Simulation summary

We ran r²SCAN on Sc4AsS3 (space group Cmmm) and found that its shortest Sc–S bond length is 2.62 Å and its shortest Sc–As bond length is 2.66 Å. We ran r²SCAN on La4Sn2Sb (space group I-42d) and found that its total spin magnetization with SOC is 0.45 μB per formula unit. When MnTh2N3 (space group Immm) is calculated with r²SCAN, the partial DOS of Mn 3d states at EF per eV and Mn atom is 0.60, the partial DOS of Th 6d states at EF per eV and Th atom is 0.21, the partial DOS of Th 5f states at EF per eV and Th atom is 0.15 and the partial DOS of N 2p states at EF per eV and N atom is 0.037. When Mo2AsP (space group Imm2) is calculated with r²SCAN, the CIELAB lightness is 76, the a* (CIELAB colour) is 2, the yellowness (b*) is 0.00 and the CIELAB chroma is 2. We ran r²SCAN on Fe15GaGe4 (space group P4/mmm) and found that its Ga magnetic moment is -0.17 Bohr magnetons. When PdC10N2H10Cl4 (space group C2/m) is calculated with r2SCAN+rVV10, the mean net atomic charge of N from Bader analysis is -1.36 e, the mean net atomic charge of H from Bader analysis is 0.22 e, the mean net atomic charge of Pd from Bader analysis is 0.65 e, the mean net atomic charge of C from Bader analysis is 0.22 e and the mean net atomic charge of Cl from Bader analysis is -0.57 e. When La2PtP2 (space group P6_3/mmc) is calculated with r²SCAN, the real part of the dielectric function at 633 nm is 7.7 and the imaginary dielectric function ε2(633 nm) is 11. When K2FeIO6 (space group Fm-3m) is calculated with r²SCAN, the energy above the hull (EAH) is 60 meV per atom, the E_coh is 3.66 eV/atom, the theoretical density is 4.92 g/cm3 and the E_form (SOC) is -1.188 eV/atom. When SrBeUN3 (space group P2_1/m) is calculated with r²SCAN, the hole effective mass along a direction 5° from [10−1] is 28 m₀. We ran r²SCAN on Ti4Mo3Cu (space group Pmmm) and found that its reflectivity for light of wavelength 450 nm is 55 %, its reflectivity for light of wavelength 550 nm is 58 %, its reflectivity for light of wavelength 633 nm is 59 % and its reflectivity for light of wavelength 650 nm is 59 %. When NbNi2Pd3 (space group Cmmm) is calculated with r²SCAN, the ρλ along the worst axis is 23.4 ×10⁻¹⁶ Ω m². When wadsleyite-type Mn2GeO4 is calculated with r2SCAN+U, the electron effective mass along [010] is 0.34 m₀, the electron effective mass me* along the c direction is 0.36 m₀ and the electron effective mass along a is 0.38 m₀. When CoZr6N4 (space group Cmcm) is calculated with r²SCAN, the maximum spin moment within an atomic sphere is 0.84 Bohr magnetons. When TiVFe2 (space group Fm-3m) is calculated with r²SCAN, the magnetisation μ0M is 0.28 T and the spin polarization P at the Fermi energy is 2 %. When Na6PbI8 (space group Fm-3m) is calculated with r2SCAN+rVV10, the mean Bader basin volume V_Bader of Na is 10.2 Å³, the mean Bader basin volume V_Bader of Pb is 26.5 Å³ and the mean Bader basin volume V_Bader of I is 54.3 Å³. When Ga2TeSe4 (space group I4/m) is calculated with r2SCAN+rVV10, the Pugh's ratio B/G is 1.12, the speed of sound (longitudinal) is 3.34 km s⁻¹, the shear wave velocity is 2.13 km s⁻¹, the average sound velocity is 2.34 km s⁻¹, the TD is 236 K and the minimal lattice thermal conductivity (k_min) is 0.48 W/(m K).